Computed values

Calculations on a Zn atom (bonded to 4 O; 2.56 Å from the defect) at interstitial H (charge +1; as a hydroxyl; nearest metals Zn at 2.5 Å, Zn at 2.6 Å, In at 2.8 Å, In at 2.8 Å and In at 3.2 Å) in amorphous 2:1:2 indium-gallium-zinc oxide with LAK on r2SCAN geometries (remark: such values missed their lab check; a learned potential made the glass; includes a lasting rearrangement of the glass) yield a ⁶⁷Zn quadrupole coupling constant (C_Q) of 28.0 MHz.
Calculations on the reaction Ir(MeCp)(cod)* → Ir(cyclo[C(CH2)CHCHCHCH])(cod)* + H* on Ir(211) precovered with 7.7 NH per nm² (1.82 nm² cell, cod: 1,5-cyclooctadiene) with RPBE//rev-vdW-DF2 (remark: it binds differently on the clean surface) yield an ETS(covered) − ETS(clean), both relative to the gas phase of 2.45 eV.
With HSE06 on r2SCAN+rVV10 geometries, we obtain for halite-type AlN with iron replacing 16.7% of the host cations (zero external stress, random alloy modelled by one Al₄₀Fe₈N₄₈ SQS) (remark: this method missed its lab check; an electronic state is unsure; a structure has almost no gap, so the k-mesh may be too coarse) a computed E_gap (counting any defect levels) of 0.6 eV.
Calculations on one N atom on free-standing graphene with a divacancy rebuilt as three pentagons and three heptagons with HSE06-D3(BJ) on r2SCAN+rVV10 geometries (remark: r2SCAN+rVV10 missed the one such barrier measured; bonds of the sheet break open; partly strain, at r2SCAN+rVV10's lattice constant) yield an ETS for permeation (relative to the free atom) of -3.89 eV, an energy relative to ½ N₂ at the transition state for passing through of 0.98 eV and an energy relative to an adatom on the pristine sheet, at the transition state for passing through of -3.48 eV.
With harmonic transition-state theory on r2SCAN+rVV10//rev-vdW-DF2, we obtain for MoN(CO)₃* dissociation to Mo(CO)₃* and N* on β-Mo₂N(001) (Mo/N termination) (remark: the same calculation in rev-vdW-DF2 missed its lab check on barriers; a ligand is bound by another atom than usual) a log10 of the backward rate constant in site⁻¹ s⁻¹ at 300 °C and unit coverages of 7.8.
Calculations on the decomposition of AlCl₃* to AlCl₂* + Cl* over Al/Ir-terminated IrAl(110) in the presence of coadsorbed CH₂CHCH₂ (2.9 nm⁻²) (surface cell area 1.02 nm²) with RPBE//rev-vdW-DF2 (remark: the saddle has no imaginary mode on a rigid slab; the clean surface's value is doubtful) yield an ETS(covered) − ETS(clean), both relative to the gas phase of 0.32 eV.
With r2SCAN, we obtain for the recoil ejection of Hf from the surface of initially clean monoclinic HfO₂(-111) with 0.8 S per nm² substituted for O (outward normal recoil of Hf (5 Hf-O, 1 Hf-S surface bonds, depth 1.13 Å below the top atom), cell area 1.31 nm², 0 K) (remark: on a coarse k-mesh that may miss the band edges) a computed slab band gap before the recoil of 4.38 eV.
With RPBE//r2SCAN+rVV10, we obtain for the reaction HfI2* + F* + SiI4(g) → HfI3* + SiFI3(g) at the added Hf atom (originally bonded to 6 F) on HfF₄(100) with a single HfF₄ unit added (1.52 nm² surface cell) (remark: not checked against measurements) a ΔE_rxn for the ligand-uptake step of 0.12 eV.
Calculations on a Zn atom (bonded to 4 O; 2.53 Å from the defect) at interstitial H (charge +1; as a hydroxyl; nearest metals Zn at 2.5 Å, In at 2.6 Å, Zn at 2.7 Å, Ga at 2.9 Å and Zn at 2.9 Å) in amorphous 2:1:1 indium-gallium-zinc oxide with r2SCAN (remark: such values missed their lab check; a learned potential made the glass; includes a lasting rearrangement of the glass) yield a ⁶⁷Zn quadrupole coupling constant (C_Q) of 22.2 MHz and a quadrupolar asymmetry parameter ηQ of 0.65.
Calculations on N on O's site near the interface of amorphous SiO2 on amorphous InGaZnO4 (2.5 Å into the amorphous InGaZnO4 from interface 1, at a site bonded to 1 Ga + 1 In + 1 Zn, Fermi level at the VBM of amorphous InGaZnO4, against N2 molecules and O2 molecules) with r2SCAN (remark: one site in one model; includes a wider rearrangement of the stack; not converged with the cell's size; not checked against measurements) yield a defect formation energy in charge state +2 of 2.81 eV and a defect formation energy in charge state +1 of 4.26 eV.
Calculations on the reaction Mg-O-H* + ZrCl4 → Mg-O-ZrCl3* + HCl (next cycle's ligand exchange; following O-H* + MgCp2 → O-Mg(C5H5)* + CpH and then O-Mg(C5H5)* + H2O → O-Mg(OH)* + CpH; the grafted Mg is bonded to two O and one OH of the surface) on hydroxylated α-cristobalite SiO₂(101) (single silanols, 4.9 OH/nm²) (1.63 nm² supercell) with r2SCAN+rVV10 (remark: the reference surface relaxed to a lower form; the starting fragment isn't quite the equation's; the surface rearranged as it relaxed) yield a difference in surface-normal dipole per cell, reacted surface without any gaseous product minus the step's starting surface (positive towards the vacuum) of -1.47 e Å.
Calculations on a Ga atom (bonded to 4 O at 1.79 to 1.86 Å) in a-GaZnO (Ga:Zn = 2:1) (defect-free, melt-quenched sample 8) with LAK on r2SCAN geometries (remark: such values missed their lab check; a learned potential made the glass) yield a ⁷¹Ga C_Q of 15.3 MHz.
With PBEsol, we obtain for B diffusion along the Σ19 (116)[1-10] symmetric tilt grain boundary in bcc Mo (remark: the same calculation in r2SCAN missed its lab check; may depend on the cell's width) an Arrhenius activation energy for diffusion along [33-1], including any point-defect formation term of 3.21 eV, an activation energy difference relative to bulk diffusion, along the easiest direction of 0.15 eV and an activation energy in the easiest direction minus the bulk value, plus the segregation energy of -3.25 eV.
With RPBE//rev-vdW-DF2, we obtain for RuCl₂(CO)₃ adsorbed on Ru(0001) with an Si precoverage of 11.8 nm⁻² (surface cell area 1.02 nm²) (remark: the same calculation in rev-vdW-DF2 missed its lab check on clean surfaces; the surface itself rearranges; an adsorbed state may be short-lived; it may split as it lands; the layer has a lower arrangement that the search missed) an adsorption energy (negative values indicate binding) of -1.92 eV and an adsorption energy difference from the bare surface (positive if weaker) of 0.78 eV.
Calculations on the gas-phase ligand exchange Zr(CH3)2F2 + Al(CH3)3 → Zr(CH3)3F + Al(CH3)2F with collision-limit rate theory on r2SCAN-D4//ωB97X-D3(BJ) (remark: not checked against measurements; no saddle was found, and the real rate may be far lower) yield a log10 of an upper limit on the rate constant (cm³ molecule⁻¹ s⁻¹) at 100 °C in the high-pressure limit of -13.8, a log10 of an upper limit on the rate constant (cm³ molecule⁻¹ s⁻¹) at 200 °C in the high-pressure limit of -12.8, a log10 of an upper limit on the rate constant (cm³ molecule⁻¹ s⁻¹) at 300 °C in the high-pressure limit of -12.0 and a log10 of an upper limit on the rate constant (cm³ molecule⁻¹ s⁻¹) at 400 °C in the high-pressure limit of -11.5.
Calculations on the recoil ejection of Cu from the surface of Cu(100), with half a layer of Cl in fourfold hollows (c(2×2)) (kick along the outward normal to Cu, 8 Cu-Cu and 2 Cu-Cl bonds to the surface, 1.66 Å below the highest atom, 1.01 nm² cell at 0 K) with RPBE on r2SCAN geometries (remark: the same calculation in r2SCAN missed its lab check on differences between elements' cohesive energies) yield an energy required to fully detach neutral Cu without re-optimisation of any atomic positions of 2.87 eV.
Calculations on polar Pca2₁ HfO₂ containing Sc on 6.25% of cation sites together with compensating O-site vacancies on 1.56% of O sites (biaxially strained (0%) (001) film, single Hf₃₀Sc₂O₆₃ SQS, coherent polarization reversal through the tetragonal structure) with HSE06 on r2SCAN+rVV10 geometries yield a computed E_gap (at the transition state) of 5.7 eV.
Calculations on the gas-phase oxidative addition Ru(CH3)Cp(CO) + CH3CH2I → Ru(C2H5)(CH3)CpI(CO) with transition-state theory with Eckart tunneling on r2SCAN-D4//ωB97X-D3(BJ) (remark: the same calculation in ωB97M-V missed its lab check on rates; may be far slower at low pressure; backside and radical paths weren't searched) yield a log10 k_HPL at 100 °C (k in cm³/molecule/s) of -19.1, a log10 k_HPL at 200 °C (k in cm³/molecule/s) of -18.5, a log10 k_HPL at 300 °C (k in cm³/molecule/s) of -18.0 and a log10 k_HPL at 400 °C (k in cm³/molecule/s) of -17.7.
Calculations on a single Hf adatom on clean NiAl(110) with transition-state theory on RPBE with r2SCAN+rVV10's prefactor (remark: the same calculation in r2SCAN+rVV10 missed its lab check on barriers) yield a hopping rate per path in the easiest direction at 25 °C of 840 s⁻¹, a hopping rate per path in the easiest direction at 100 °C of 74000 s⁻¹, a hopping rate per path in the easiest direction at 250 °C of 1.2e+07 s⁻¹ and a hopping rate per path in the easiest direction at 400 °C of 2.1e+08 s⁻¹.
Calculations on an O atom (bonded to 1 In and 3 Zn; 3.40 Å from the defect) at interstitial H (charge -1; as H on metal; nearest metals Zn at 1.7 Å, Ga at 1.8 Å, In at 2.6 Å, Ga at 3.0 Å and Zn at 3.0 Å) in amorphous In-Ga-Zn oxide (In:Ga:Zn = 2:1:3) with r2SCAN (remark: not checked against measurements; a learned potential made the glass; usually not the lowest form at this charge; without the cell's charged background, about 0.2 eV higher per unit of positive charge; with the core hole its sign may differ) yield an initial-state oxygen 1s core-electron binding energy minus its mean value in the film without defects of 0.00 eV and an initial-state O 1s core-level binding energy shift relative to the same atom in the defect-free structure of -0.06 eV.
Calculations on a C atom (bonded to 3 H and N) of intact adsorbed MeNH2 on bare (001) surface of C54-TiSi₂ (coverage = 0.64/nm2) with r2SCAN ΔSCF on r2SCAN+rVV10 geometries (remark: its lab check passed, but had no case like this; the thin slab distorts; the surface is metastable, as it has a lower form) yield a C 1s binding energy (referenced to the Fermi level, calibrated to one measured line) of 286.71 eV.
Calculations on a top Al atom (originally bonded to 3 O) carrying 3 Cl and 1 CH3CN (the surface has 3 H on its O atoms) on unmodified α-Al₂O₃(0001) surface (1.37 nm² surface cell) with r2SCAN+rVV10 (remark: a state may be metastable) yield a Bader charge on Al of 2.53 e, a total ligand charge by Bader partitioning of -2.51 e, an outward displacement of the Al atom of 2.07 Å, a shortest Al-surface bond distance, d_min of 1.79 Å and a Nb(Al–surface), remaining of 1.
With r2SCAN, we obtain for a Si dangling bond (backed by three Si) near the interface of HfO2 on Si(001) (0.6 Å into the Si from interface 1, the upper (001) face of Si against HfO2, total charge 0, reaction: Si• + HCl → Si-Cl + H) (remark: one path at one site in one model; the bonds that change differ from those named; not checked against measurements) an E(separated products) − E(separated reactants) of 1.42 eV.
Calculations on the gas-phase ion-pair formation e⁻ + Pd(OH)(dmap) → Pd(OH)⁻ + dmap⁺ (rearranged) + e⁻ (dmap: 1-dimethylamino-2-propoxo) with r2SCAN-D4//ωB97X-D3(BJ) (remark: not checked against measurements) yield a thermochemical threshold at 0 K of 6.36 eV.
Calculations on a ferroelectric Pca2_1 Hf₀.₅Zr₀.₅O₂(001) film sandwiched between Ti-terminated TiN(111) electrodes under short-circuit conditions (8 cation planes thick, ordered alloy, rock-salt TiN strained to fit the film, abrupt single-domain model, polarization counted from cubic fluorite, with W in place of the metal of the electrode's first plane at its top interface) with TASK on r2SCAN+rVV10 geometries (remark: not checked against measurements; such voltages were far off in lab checks, mostly with the wrong sign) yield a built-in potential Vbi (n-type Schottky barrier at the top electrode minus that at the bottom, at D = 0) of 0.94 V.
With r2SCAN, we obtain for a Zn atom (bonded to 4 O; 2.72 Å from the defect) at an O vacancy (charge +2; the missing O was bonded to 2 In and 2 Zn; nearest metals Zn at 2.3 Å, In at 2.4 Å, In at 2.4 Å, Zn at 2.7 Å and In at 3.8 Å) in amorphous In-Zn oxide (In:Zn = 5:1) (remark: such values missed their lab check; a learned potential made the glass; the sign means little, as η is near 1) a ⁶⁷Zn quadrupole coupling constant (C_Q) of 31.1 MHz and a quadrupolar asymmetry parameter ηQ of 0.97.
With HSE06 on r2SCAN+rVV10 geometries, we obtain for a slab model of the tetragonal Hf₀.₅Zr₀.₅O₂ (100) surface (P42/nmc, free-standing, 8 cation layers) (hkl for a, b, c = 3.6, 3.6, 5.2 Å, Hf and Zr on alternating planes, 1 units of 3 O exchanged for 2 N on each face, per 37 Å² cell) (remark: not checked against measurements) an E_rel of the parent crystal (reference: bulk monoclinic P21/c) of 124.3 meV per cation.
With B2GP-PLYP-D3(BJ)//ωB97X-D3(BJ), we obtain for gaseous Cu(Me-amd)2 (name: bis(N,N'-dimethylacetamidinato)copper) (remark: not checked against measurements; the double hybrid and the other functionals disagree) an AEA with rearrangement upon electron attachment of 2.51 eV.
Calculations on the Cᵢ–Sc_Si center in 4H-SiC (4H polytype, charge -2, spin 1/2, on the quasi-cubic site of Si, about Cs symmetry, nucleus: Si with 5 C at 1.86 to 1.94 Å, 1.86 Å from the atom with the most spin) with r2SCAN on HSE06 geometries yield a net unpaired spin inside the atomic Voronoi polyhedron of 0.011 electrons.
Calculations on the aqueous equilibrium [Ce(H2O)9]⁴⁺ + NO3⁻ ⇌ [Ce(NO3)(H2O)8]³⁺ + H2O (ligand, in any protonation state: nitrate) with PBE0-D3(BJ)/SMD//B3LYP-D4 with 12 explicit outer waters (remark: the same calculation in ωB97M-V/SMD missed its lab check; the method's mean absolute error on like measurements is 3.3 log units) yield a decadic logarithm of the complexation constant at 25 °C of 1.0.
Calculations on the Sc_Ga–Ca_Ga center in wurtzite GaN in P6₃mc (defect charge 0, electron spin 1/2, point symmetry ~C1) with DD-PBE0 on HSE06 geometries yield a sum of Ca atomic spin populations of 0.04 electrons, a sum of Ga atomic spin populations of -0.02 electrons, a sum of N atomic spin populations of 0.98 electrons and a sum of Sc atomic spin populations of 0.00 electrons.
Calculations on migration of the osmium interstitial in Mo₃Si in Pm-3n with RPBE on r2SCAN geometries (remark: not checked against measurements; a lower, disordered structure isn't counted) yield a 3D migration barrier of 1.18 eV, a formation energy of the highest transition state for Os migration, referenced to bulk Os of 7.63 eV, an energy of the true interstitial relative to the lowest-energy configuration, in which it occupies a host site of 0.20 eV and a direct interstitial hopping barrier (no intermediate substitutional configuration) of 1.13 eV.